Computed values

compound & symmetry & case & functional & remark & E$_{form}$ [eV] \\
\hline
Heusler HfCu2Al & Fm-3m & neutral Cu-on-Al antisite, 32-atom cell, from the pure elements & PBEsol & - & 0.71 \\
rhombohedral ordered In$_{0.5}$GaAl$_{0.5}$O$_{3}$ & No. 148 & neutral O$_{\mathrm{i}}$ defect, 40-atom supercell, referenced to the pure elements & HSE06 & doubtful: it includes the strain energy of another functional's geometry & 1.99 \\
orthorhombic ordered In$_{0.5}$Ga$_{0.5}$P$_{0.5}$Sb$_{0.5}$ & No. 24 & neutral Sb$_{\mathrm{P}}$ defect, 32-atom supercell, referenced to the pure elements & PBEsol & - & 0.59 \\
tetragonal ZnAl & No. 129 & neutral C$_{\mathrm{i}}$ defect, supercell of 32 atoms, under aluminum-rich conditions & HSE06 & doubtful: it includes the strain energy of another functional's geometry & 1.55 \\